When FeCo2Ge3 [No. 65] (partner: sapphire(0001), face: (0 0 1)) is calculated with PBEsol, the work of adhesion to sapphire(0001) by PBEsol is 0.87 J/m².

We ran r2SCAN+rVV10 on P-3m1 MgAl2C2(0001) on Fd-3m ZnCr2O4(111) and found that its work of separation is 1.05 J/m², its shortest distance across is 1.80 Å and its interface dipole is -1.18 eV.

We ran r2SCAN+rVV10 with HSE06 band edges on monolayer PbBi2Te4 stacked on monolayer platinum dioxide and found that its electron barrier from the lower sheet into the upper is -0.461 eV.

When Cmcm HfGe2(021) on Pnnm RuSb2(010) is calculated with r2SCAN+rVV10, the shortest distance across is 2.36 Å and the interface dipole is 0.00351 eV.

When cubic strontium telluride (100) on cubic boron arsenide (100) is calculated with r2SCAN+rVV10, the shortest distance across is 2.77 Å.

We ran r2SCAN+rVV10 with HSE06 band edges on an antifluorite potassium sulfide (110)/monoclinic arsenic triselenide (010) heterostructure and found that its valence offset (film less substrate) is -0.511 eV and its conduction offset (film less substrate) is 0.880 eV.

When cubic LaPd3(100) on tetragonal molybdenum dioxide (100) is calculated with r2SCAN+rVV10, the work of separation is 1.64 J/m², the shortest distance across is 2.29 Å and the contact potential is -3.15 eV.

When rhombohedral strontium cyanamide (11-20) on scheelite-type calcium tungstate (112) is calculated with r2SCAN+rVV10, the work of separation is 0.975 J/m², the shortest distance across is 2.34 Å and the interface dipole is -1.17 eV.

When 3C-Ag(111) on hexagonal gallium nitride (11-20) is calculated with r2SCAN+rVV10, the shortest distance across is 2.35 Å and the interface dipole is 0.119 eV.

We ran r2SCAN with hybrid band edges on the a-Y0.7P0.3O1.8/4H-SiC interface (remark: a learned potential made the glass; this method failed a lab check: barrier for electrons) and found that its electron barrier is 1.64 eV.

We ran r2SCAN+rVV10 on titanium disilicide (021) [Cmcm] on post-perovskite CaPtO3(110) (remark: this method failed a lab check: work of separation) and found that its work of separation is 4.08 J/m².

When the a-Hf0.7Si0.3O1.71N0.19/4H-SiC interface is calculated with r2SCAN (remark: a learned potential made the glass), the insulator density is 6.62 g/cm³ and the insulator's optical permittivity is 3.49.